Simulation summary

| formula | symmetry | system | theory | result |
|---|---|---|---|---|
| SnTeS₄ | P2/m, monoclinic | +1.5% shear, axes [100] and [010] | N12 | electron effective mass 0.51 m_e |
| Ca2NbN3 | C2/c | -1% biaxial strain in the (010) plane | PBEsol | volume 15.1 Å³/atom |